Simulation summary

Q: What does r2SCAN give for interstitial hydrogen in low-density amorphous InGaZnO4 (4.75 g/cm³) (mean for O sites in In2Zn1 coordination) (remark: a learned potential made the glass; not checked against measurements)?
A: The energy offset from the mean O site, q = +1 is -0.25 eV.